Calculated properties

| crystal | symmetry | case | method | remark | result |
|---|---|---|---|---|---|
| Zn6MgO7 | Imm2, No. 44 | +1% equibiaxial strain in (001) | PBE+D3(BJ) | - | volume 12.2 Å³/atom |
| NaInBr4 | P3m1 | - | r2SCAN+D4 | doubtful: the gap is so narrow that the bands may be inverted | hole mass (harmonic mean over directions) 0.493 m_e |